Gd2CuMnO6 [P2_1/c, #14] by r²SCAN+U => G 77 GPa, Young's modulus 200 GPa
LiMg2InSb4 [Pc] by DFT-r2SCAN => G 17 GPa, Young's modulus 44 GPa